Calculated properties

ZnInGaO4 (R3m), W on In's site, ordered model, charge +2, 1 unpaired electron, no free-carrier scattering, 1e20 defects/cm³ by PBEsol (partly with r2SCAN force constants) + T-matrix and Boltzmann transport (remark: the same calculation in r2SCAN missed its lab check on dopants that give free carriers; the defect's scattering is probably a little low; leaves out scattering by the defect's spin or reorientation; the change in the bonds probably reaches beyond the atoms calculated; the real, disordered material conducts heat much less well; sensitive to a small gap between the defect's levels) -> mean phonon-defect scattering rate from the force-constant change alone (0.5 THz) 0.064 ns⁻¹, mean phonon-defect scattering rate from the force-constant change alone (1 THz) 1.2 ns⁻¹, mean phonon-defect scattering rate from the force-constant change alone (1.5 THz) 11 ns⁻¹, mean phonon-defect scattering rate from the force-constant change alone (2 THz) 100 ns⁻¹, mean phonon-defect scattering rate from the force-constant change alone (3 THz) 53 ns⁻¹, mean phonon-defect scattering rate from the force-constant change alone (4 THz) 96 ns⁻¹